Calculated properties

## ordered Ru2Si0.5Ge0.5 [P2_1/c], superlattice with a 2 + 2 repeat
r2SCAN results
density of states within about 0.4 eV of the Fermi energy: 0.773 states/eV per atom

## Co2GeHfSi [I4mm], superlattice with a 3 + 3 repeat
PBEsol results
ΔE_f: -0.66 eV atom⁻¹

## Al4Co2Mn [P4/mmm]
r2SCAN results
remark: not the ground state; doubtful
density of states within about 0.4 eV of the Fermi energy: 0.442 states/eV per atom
spin polarization P close to the Fermi level: -8.47 %
maximum spin magnetic moment on a single atom: 2.717 Bohr magnetons

## EuO2Rb [R-3m]
r2SCAN results
maximum spin magnetic moment on a single atom: 5.930 Bohr magnetons

## chalcopyrite As2MgSi
PET-MAD-S 1.6 (machine-learned potential) results
mean atomic volume: 23.5 Å³ per atom

## CaSSeY [P4mm], superlattice with a 4 + 4 repeat
PBEsol results
density of states within about 0.4 eV of the Fermi energy: 0.293 states/eV per atom

## AlLaSe2 [Pm]
r2SCAN results
mean atomic volume: 24.9 Å³ per atom

## MoWO6 [P3], 1 + 1 superlattice
PET-MAD-S 1.6 (machine-learned potential) results
mean atomic volume: 12.2 Å³ per atom

## ordered LaTa0.5Nb0.5O4 [Cm], superlattice with a 1 + 1 repeat
PBEsol results
remark: doubtful
m_h* (harmonic average over directions): 2.358 m_0

## CoCrFe2 [I-4m2]
PET-OMat-S (machine-learned potential) results
ΔE_f: 0.04 eV atom⁻¹

## BaSrNi2S6 [P-3m1], 2 + 2 superlattice
r2SCAN+rVV10 results
mean atomic volume: 20.6 Å³ per atom

## AuBaGa [Pnma]
HSE06 results
mean atomic volume: 26.2 Å³ per atom

## Ag2RhRuW4 [P4/mmm], superlattice with a 1 + 1 repeat
r2SCAN results
ΔE_f: 0.45 eV atom⁻¹

## Mo2Nb3TaTi [R3m], superlattice with a 1 + 1 repeat
BEEF-vdW results
ΔE_f: -0.08 eV atom⁻¹

## Ir2SnGe [P-3m1], 2 + 2 superlattice
r2SCAN results
reflectivity at 589 nm: 62.68 %
refractive index n (λ = 589 nm): 2.112
imaginary part of the refractive index at 589 nm: 3.599
refractive index n (λ = 193 nm): 1.888
imaginary part of the refractive index at 193 nm: 2.682

## SrC2 [C2/m]
HSE06 results
theoretical band gap: 3.73 eV